Computed values

dimolybdenum nitride in No. 141, Si in solid solution, rich limits set by the pure elements or spontaneous vacancies, ignoring other compounds
functional: PBEsol on r2SCAN geometries
remark: not checked against measurements; the host's order may not be its lowest; the perfect host can distort, which makes this less sure; a lower, rearranged form of the interstitial may be missing; a lower, disordered structure isn't counted; this route is in doubt
equilibrium interstitial diffusion activation energy Q in the Mo-rich limit, measured from its lowest-energy site: 4.94 eV
equilibrium interstitial diffusion activation energy Q in the N-rich limit, measured from its lowest-energy site: 5.24 eV

ditantalum carbide in No. 164, Ni in solid solution, rich limits set by the pure elements or spontaneous vacancies, ignoring other compounds
functional: PBEsol on r2SCAN geometries
remark: not checked against measurements
equilibrium interstitial diffusion activation energy Q in the Ta-rich limit, measured from its lowest-energy site: 3.43 eV
equilibrium interstitial diffusion activation energy Q in the C-rich limit, measured from its lowest-energy site: 4.43 eV

dititanium nitride in No. 136, Ni in solid solution, rich limits set by the pure elements or spontaneous vacancies, ignoring other compounds
functional: PBEsol on r2SCAN geometries
remark: not checked against measurements
equilibrium interstitial diffusion activation energy Q in the Ti-rich limit, measured from its lowest-energy site: 0.97 eV
equilibrium interstitial diffusion activation energy Q in the N-rich limit, measured from its lowest-energy site: 2.60 eV

tungsten silicide in No. 139, Co in solid solution, rich limits set by the pure elements or spontaneous vacancies, ignoring other compounds
functional: optB86b-vdW on r2SCAN geometries
remark: not checked against measurements; may not be converged with the cell's size; the lone guest isn't fully relaxed; this route is in doubt
equilibrium interstitial diffusion activation energy Q in the W-rich limit, measured from its lowest-energy site: 4.21 eV
equilibrium interstitial diffusion activation energy Q in the Si-rich limit, measured from its lowest-energy site: 5.01 eV

tantalum(IV) carbide in No. 225, Ti in solid solution, rich limits set by the pure elements or spontaneous vacancies, ignoring other compounds
functional: RPBE on r2SCAN geometries
remark: not checked against measurements
equilibrium interstitial diffusion activation energy Q in the Ta-rich limit, measured from its lowest-energy site: 11.27 eV
equilibrium interstitial diffusion activation energy Q in the C-rich limit, measured from its lowest-energy site: 11.68 eV

ZrN in Fm-3m, dissolved Mn, rich limits set by the pure elements or spontaneous vacancies, ignoring other compounds
functional: optB86b-vdW on r2SCAN geometries
remark: not checked against measurements
equilibrium interstitial diffusion activation energy Q in the Zr-rich limit, measured from its lowest-energy site: 3.97 eV
equilibrium interstitial diffusion activation energy Q in the N-rich limit, measured from its lowest-energy site: 6.79 eV

MoP in P-6m2, dissolved Cu, rich limits set by the pure elements or spontaneous vacancies, ignoring other compounds
functional: optB86b-vdW on r2SCAN geometries
remark: not checked against measurements
equilibrium interstitial diffusion activation energy Q in the Mo-rich limit, measured from its lowest-energy site: 4.06 eV
equilibrium interstitial diffusion activation energy Q in the P-rich limit, measured from its lowest-energy site: 4.23 eV

titanium disilicide in No. 70, Pd in solid solution, rich limits set by the pure elements or spontaneous vacancies, ignoring other compounds
functional: PBEsol on r2SCAN geometries
remark: not checked against measurements
equilibrium interstitial diffusion activation energy Q in the Ti-rich limit, measured from its lowest-energy site: 2.83 eV
equilibrium interstitial diffusion activation energy Q in the Si-rich limit, measured from its lowest-energy site: 3.63 eV

N3Nb4 in No. 139, Ru in solid solution, rich limits set by the pure elements or spontaneous vacancies, ignoring other compounds
functional: r2SCAN
remark: not checked against measurements
equilibrium interstitial diffusion activation energy Q in the Nb-rich limit, measured from its lowest-energy site: 6.16 eV
equilibrium interstitial diffusion activation energy Q in the N-rich limit, measured from its lowest-energy site: 7.79 eV

W in Pm-3n, dissolved Co
functional: r2SCAN
remark: this method missed its lab check
equilibrium interstitial diffusion activation energy Q, measured from its lowest-energy site: 4.83 eV

tungsten mononitride in No. 221, Ti in solid solution, rich limits set by the pure elements or spontaneous vacancies, ignoring other compounds
functional: optB86b-vdW on r2SCAN geometries
remark: not checked against measurements; this route is in doubt
equilibrium interstitial diffusion activation energy Q in the W-rich limit, measured from its lowest-energy site: 6.16 eV
equilibrium interstitial diffusion activation energy Q in the N-rich limit, measured from its lowest-energy site: 6.16 eV

elemental tantalum in No. 229, Ni in solid solution
functional: r2SCAN
remark: this method missed its lab check
equilibrium interstitial diffusion activation energy Q, measured from its lowest-energy site: 2.38 eV

tantalum(III) nitride in No. 187, Al in solid solution, rich limits set by the pure elements or spontaneous vacancies, ignoring other compounds
functional: r2SCAN
remark: not checked against measurements
equilibrium interstitial diffusion activation energy Q in the Ta-rich limit, measured from its lowest-energy site: 9.66 eV
equilibrium interstitial diffusion activation energy Q in the N-rich limit, measured from its lowest-energy site: 12.32 eV

pentatitanium trisilicide in No. 193, Co in solid solution, rich limits set by the pure elements or spontaneous vacancies, ignoring other compounds
functional: r2SCAN
remark: not checked against measurements
equilibrium interstitial diffusion activation energy Q in the Ti-rich limit, measured from its lowest-energy site: 1.17 eV
equilibrium interstitial diffusion activation energy Q in the Si-rich limit, measured from its lowest-energy site: 1.54 eV

tantalum disilicide in No. 180, Mo in solid solution, rich limits set by the pure elements or spontaneous vacancies, ignoring other compounds
functional: optB86b-vdW on r2SCAN geometries
remark: not checked against measurements
equilibrium interstitial diffusion activation energy Q in the Ta-rich limit, measured from its lowest-energy site: 5.76 eV
equilibrium interstitial diffusion activation energy Q in the Si-rich limit, measured from its lowest-energy site: 7.13 eV

zirconium boride in No. 191, Ru in solid solution, rich limits set by the pure elements or spontaneous vacancies, ignoring other compounds
functional: r2SCAN
remark: not checked against measurements; may not be converged with the cell's size; this route is in doubt
equilibrium interstitial diffusion activation energy Q in the Zr-rich limit, measured from its lowest-energy site: 7.04 eV
equilibrium interstitial diffusion activation energy Q in the B-rich limit, measured from its lowest-energy site: 9.69 eV